Calculated properties

Within PBEsol+DMFT, cubic RhAsTe in #198 is found to have a highest long-lived on-site d-electron moment in the paramagnetic (PM) phase of 0.000 μ_B and a largest instantaneous d-shell moment m_inst of 1.160 μ_B. monoclinic Fe₅Co₆In in #12 was studied in PBEsol+DMFT, where its highest long-lived on-site d-electron moment in the paramagnetic (PM) phase equals 2.518 μ_B and its largest instantaneous d-shell moment m_inst equals 2.741 μ_B. FeGa2Se4 in I-42m was studied in PBEsol+DMFT, where its highest long-lived on-site d-electron moment in the paramagnetic (PM) phase equals 3.272 μ_B and its largest instantaneous d-shell moment m_inst equals 3.351 μ_B. triclinic PdSnS₄ in #2 was studied in PBEsol+DMFT, where its highest long-lived on-site d-electron moment in the paramagnetic (PM) phase equals 0.000 μ_B and its largest instantaneous d-shell moment m_inst equals 0.993 μ_B. Within PBEsol+DMFT, orthorhombic WMo₂VTe₈ in #25 is found to have a highest long-lived on-site d-electron moment in the paramagnetic (PM) phase of 0.758 μ_B and a largest instantaneous d-shell moment m_inst of 2.054 μ_B. Within PBEsol+DMFT, a Ni_Li center in ferroelectric lithium tantalate in #161 (on 1 of 8 sublattice sites) is found to have a highest long-lived on-site d-electron moment in the paramagnetic (PM) phase of 1.912 μ_B and a largest instantaneous d-shell moment m_inst of 1.952 μ_B. A neutral Cr-on-Sr antisite in SrCrF4 in I4/mcm (24-atom cell) was studied in PBEsol+DMFT, where its highest long-lived on-site d-electron moment in the paramagnetic (PM) phase equals 3.955 μ_B and its largest instantaneous d-shell moment m_inst equals 3.973 μ_B. Within PBEsol+DMFT, a neutral S_Pt center (site 2 of 3) in monoclinic VPt₃SSe₇ in #6 (24-atom simulation cell) is found to have a highest long-lived on-site d-electron moment in the paramagnetic (PM) phase of 1.585 μ_B and a largest instantaneous d-shell moment m_inst of 2.255 μ_B.